1. Cu2 cluster adsorbed on Si(111) with 1 ML H (H to top Si atom ratio of 1:1), adsorbed without reacting with the surface: r²SCAN+rVV10 (remark: this method missed its lab check; rests on an intact structure that is metastable against reacting with the surface) energy of the heaped or upright form less the flat-lying form 0.22 eV
2. zincblende AlN with 16.7% Y cation substitution, stress-free, Al$_{40}$Y$_{8}$N$_{48}$ SQS supercell, one configuration: LDA (remark: not checked against measurements) total energy relative to the wurtzite structure -7.5 meV per formula unit